Calculated properties

| formula | space group | theory | result |
|---|---|---|---|
| Bi2PdBa | Cmmm, #65 | r²SCAN+rVV10 | stiffness coefficient c44 51.7 GPa; stiffness coefficient c55 7.2 GPa; stiffness coefficient c66 9.0 GPa |
| ZrGa2F6 | C2/m, #12 | r²SCAN+rVV10 | energy above the convex hull 177 meV/atom; cohesion energy 4.90 eV/atom; D_calc 3.71 g/cm^3 |
| Cr2Cs3Br9 | P6_3/mmc, #194 | r²SCAN+U+rVV10 | stiffness coefficient c11 30.2 GPa; stiffness coefficient c12 10.8 GPa; stiffness coefficient c13 6.7 GPa; stiffness coefficient c33 30.0 GPa; stiffness coefficient c44 7.0 GPa |
| Pd5S2 | C2/c, #15 | r2SCAN | reflectance at a wavelength of 450 nm 41 %; reflectance at a wavelength of 550 nm 43 %; reflectance at a wavelength of 633 nm 50 %; reflectance at a wavelength of 650 nm 52 % |
| As2Se5 | Fdd2 | r²SCAN+rVV10 shifted to the HSE06 gap | calculated absorption threshold measured from the band-gap energy 0.13 eV; energy at which direct absorption first reaches 10 per micrometre 2.63 eV; direct contribution to the absorption coefficient at 589 nm 0.00 per μm; photovoltaic efficiency limit of a 0.5 μm film from direct optical transitions 11.7 % |
| GaMnCa2Se5 | Cmc2_1, #36 | r2SCAN | Mn 3d orbital occupancy per atom 5.3; occupied Mn 3d band center relative to the Fermi level -3.30 eV; Ga 4s orbital occupancy per atom 1.0; occupied Ga 4s band center relative to the Fermi level -7.86 eV; Ga 4p orbital occupancy per atom 1.8; Se 4p orbital occupancy per atom 4.9 |
| IrPtMg2O8 | Cmmm, #65 | HSE06 | calculated bandgap energy 0.07 eV |
| SrCo3P4O14 | P2_1/c, #14 | r²SCAN+U | maximum integrated spin magnetization within an atomic sphere 2.65 μB; mean spin-splitting energy over the uppermost 1 eV of the occupied bands 0.014 eV; mean spin-splitting energy over the first 1 eV of the unoccupied bands 0.005 eV; energy difference E_non-AM − EAM between the most stable non-altermagnetic and altermagnetic orders 0.9 meV per magnetic atom |
| AuTi4C2 | Cmcm, #63 | r2SCAN | atomic volume 13.4 Å3/atom |
| KSbTeSe | P3m1, #156 | r²SCAN+rVV10 | ab-plane effective electron mass 0.13 mₑ; electron effective mass along the c axis 1.0 mₑ |
| Sn3Ga3La2 | Pmmm, #47 | r2SCAN | width of the hyperbolic region 0.00 eV; ⟨ε2^inter⟩ (800–2500 nm) 51 |
| WMnO3Cl2 | Cmcm, #63 | r²SCAN+U | mh* (∥ a) 0.93 mₑ |